Simulation summary

dehydrated amorphous SiO2 with strained, exposed Si sites and 1.4 free OH/nm², C atom (in C2H5; bonded to 3 H and C) of reacted GaEt3 (split into C4H10Ga (on O) and C2H5 (on Si)), coverage 0.69 per nm² / HSE06 ΔSCF on r2SCAN+rVV10 geometries (remark: its lab check passed, but had no case like this; one small patch, and a learned potential made the glass; the surface is metastable, as it has a lower form; other products may be lower) / BE(C 1s) relative to E_vac of the surface prior to adsorption (single-line experimental calibration) 290.90 eV
gaseous 1-ethylcyclopentadiene (EtCpH), C atom (bonded to 3 H and C), isolated molecule / RPBE ΔSCF on r2SCAN+rVV10 geometries / C 1s core ionization energy (vacuum-level reference, calibrated using one measured peak) 290.46 eV / C 1s chemical shift referenced to the carbon atom bonded to 4 H in the free CH4 molecule -0.38 eV
adsorbate-free Pt (111) facet, C atom (in C5MoO5; bonded to O and Mo; one of 2 alike) of the adsorbed product of the step Mo(CO)6 → Mo(CO)5* + CO*, coverage 0.94 per nm² / RPBE ΔSCF on r2SCAN+rVV10 geometries (remark: its lab check passed, but had no case like this; the program warned about the relaxation's electronic state; the product may have lower forms) / C 1s BE (vs. EF, one-point calibration to experiment) 285.49 eV
bare MgO(100), C atom (bonded to 3 H and N; one of 8 alike) of intact adsorbed Hf(NMe2)4, coverage 0.71 per nm² / HSE06 ΔSCF on r2SCAN+rVV10 geometries (remark: its lab check passed, but had no case like this) / BE(C 1s) relative to E_vac of the surface prior to adsorption (single-line experimental calibration) 290.03 eV